Computed values

Q: What does GGA-PBEsol give for Ta2RuNiSi2 (R3m)?
A: The formation energy from the elements is -0.48 eV/atom.

Q: What does rVV10 give for a two-dimensional structure of Sn2TaS6 (C2/m, monoclinic) (1-layer)?
A: The formation energy from the elements is -0.60 eV/atom.

Task: estimate the PET-MAD-S 1.6 (machine-learned potential) result for Al5Rh4Nb (P4/mmm, tetragonal).
Answer: formation energy from the elements -0.99 eV/atom

Q: What does MACE-MPA-0 (machine-learned potential) give for Co6NbTa6 (R-3m, rhombohedral)?
A: The formation energy from the elements is -0.25 eV/atom.

Q: What does AM05 give for Au3Ag3O4 (R-3m, rhombohedral)?
A: The formation energy from the elements is 0.08 eV/atom.

Task: estimate the GGA-PBEsol result for Ag3CuY4Se8 (P3m1, trigonal).
Answer: formation energy from the elements -1.20 eV/atom

Q: What does PET-OMAD-S (machine-learned potential) give for Ba2Pt2Ga2SnPbGe2 (C2)?
A: The formation energy from the elements is -0.63 eV/atom.

Q: What does AM05 give for Ta4Hf2Si3Ge (Amm2, orthorhombic) (remark: doubtful: it includes the strain energy of another functional's geometry)?
A: The formation energy from the elements is -0.68 eV/atom.

Q: What does GGA-PBEsol give for LiCa5Zn5Sn (Imm2)?
A: The formation energy from the elements is -0.26 eV/atom.

Q: What does HSE give for Al2In3PSb4 (R3m, rhombohedral) (remark: doubtful: it includes the strain energy of another functional's geometry)?
A: The formation energy from the elements is -0.25 eV/atom.

Q: What does GGA-PBEsol give for CaZnSe2 (Cmmm)?
A: The formation energy from the elements is -1.11 eV/atom.

Task: estimate the r2SCAN-L result for Ag2BaSiS2Te2 (C2, monoclinic) (remark: doubtful: it includes the strain energy of another functional's geometry).
Answer: formation energy from the elements -0.80 eV/atom

Task: estimate the r2SCAN+D3(BJ) result for Sn2TaS4Se2 (C2/m, monoclinic).
Answer: formation energy from the elements -0.70 eV/atom

Q: What does PET-OMAD-S (machine-learned potential) give for Ta3W4Mo (P4/mmm)?
A: The formation energy from the elements is -0.07 eV/atom.

Task: estimate the PET-OMat-S+D3(BJ) (machine-learned potential) result for Pd4Zr3HfGe4 (Pm, monoclinic).
Answer: formation energy from the elements -0.94 eV/atom

Task: estimate the SevenNet-0 (machine-learned potential) result for GaCu3Au3 (P63/m, hexagonal).
Answer: formation energy from the elements -0.08 eV/atom

Task: estimate the optB88-vdW result for V2NbC (Cmcm, orthorhombic) (remark: doubtful: it includes the strain energy of another functional's geometry).
Answer: formation energy from the elements -0.39 eV/atom

Q: What does r²SCAN give for InPd6Sb (I4/mmm, tetragonal)?
A: The formation energy from the elements is -0.33 eV/atom.

Task: estimate the r²SCAN result for Al2In3P4Sb (R3m, rhombohedral).
Answer: formation energy from the elements -0.39 eV/atom

Task: estimate the DFT-LDA result for CuCsSe (Cmcm, orthorhombic) (remark: doubtful: it includes the strain energy of another functional's geometry).
Answer: formation energy from the elements -0.65 eV/atom

Task: estimate the optB88-vdW result for Ga2In4Sr3 (C2/m, monoclinic) (remark: doubtful: it includes the strain energy of another functional's geometry).
Answer: formation energy from the elements -0.46 eV/atom

Task: estimate the PET-OMAD-S (machine-learned potential) result for RbNbI2Cl4 (P-1).
Answer: formation energy from the elements -1.29 eV/atom

Task: estimate the GGA-PBEsol result for Ag2Te2Se (C2/m).
Answer: formation energy from the elements 0.03 eV/atom

Q: What does MACE-MPA-0 (machine-learned potential) give for a two-dimensional structure of NbTe2 (P63/mmc, hexagonal) (1-layer) (remark: doubtful: it includes the strain energy of another functional's geometry)?
A: The formation energy from the elements is -0.45 eV/atom.

Q: What does r2SCAN+D3(BJ) give for GaIn2Al3Se6 (Cm, monoclinic)?
A: The formation energy from the elements is -0.75 eV/atom.

Q: What does MS-PBEl give for Au5Hf (Cmmm, orthorhombic) (remark: doubtful: it includes the strain energy of another functional's geometry)?
A: The formation energy from the elements is -0.32 eV/atom.

Q: What does PET-OMat-S (machine-learned potential) give for W6Se3S (Amm2, orthorhombic) (remark: doubtful: it includes the strain energy of another functional's geometry)?
A: The formation energy from the elements is 0.12 eV/atom.

Q: What does r²SCAN give for HfGeTe (P4/nmm, tetragonal) (remark: doubtful: it includes the strain energy of another functional's geometry)?
A: The formation energy from the elements is -0.73 eV/atom.

Task: estimate the HSE result for CdZn4Mg3S2Se2Te4 (P1, triclinic).
Answer: formation energy from the elements -0.90 eV/atom

Q: What does HSE06+D3(BJ) give for a two-dimensional structure of Pd2GeO6 (C2/m, monoclinic) (1-layer) (remark: doubtful: it includes the strain energy of another functional's geometry)?
A: The formation energy from the elements is -0.58 eV/atom.

Task: estimate the PET-OMat-S (machine-learned potential) result for Bi2InY (P4/mmm, tetragonal).
Answer: formation energy from the elements -0.38 eV/atom

Task: estimate the LAK result for Ta3MoW2Al2 (I4mm) (remark: doubtful: it includes the strain energy of another functional's geometry).
Answer: formation energy from the elements -0.11 eV/atom